DFT results

With r2SCAN+rVV10//rev-vdW-DF2, we obtain for the reaction Rh(EtCp)(chd)* → Rh(cyclo[C(CHCH3)CHCHCHCH])(chd)* + H* on Rh(111) precovered with 7.6 O per nm² (1.57 nm² cell, chd: 1,3-cyclohexadiene) (remark: the same calculation in rev-vdW-DF2 missed its lab check on clean surfaces' barriers; the layer has a lower arrangement that the search missed; the barrier may be too high, as the path starts above the reactants' lowest state; counts from the reactant's rearranged layer; the top may be too high, as its layer is in a higher form than the reactant's; the search may have missed a lower arrangement of the layer; any barrier to entering the layer is left out; the slab's lower magnetic state isn't used) an energy of the transition state relative to the gas-phase reactant of -1.17 eV.
Calculations on the reaction MoOCl3* → MoCl3* + O* on Mo(110) precovered with 10.7 H per nm² (1.12 nm² cell) with optB88-vdW//rev-vdW-DF2 (remark: the same calculation in rev-vdW-DF2 missed its lab check on clean surfaces' barriers) yield an energy of the transition state relative to the gas-phase reactant of -3.90 eV and an energy of the transition state less that on the clean surface, both relative to the gas of 0.85 eV.
Calculations on the reaction Ru(C2H5)Cp(CO)2* → Ru(C2H5)(CO)2* + (Cp)* on Ru(10-15) precovered with 4.1 C2H5 per nm² (1.69 nm² cell) with r2SCAN+rVV10//rev-vdW-DF2 (remark: the same calculation in rev-vdW-DF2 missed its lab check on clean surfaces' barriers; the barrier may be far too high, as the path may not begin at the reactant's lowest pose; the saddle has no imaginary mode on a rigid slab; any barrier to entering the layer is left out; DFT didn't follow the whole path) yield an energy of the transition state relative to the gas-phase reactant of -1.29 eV.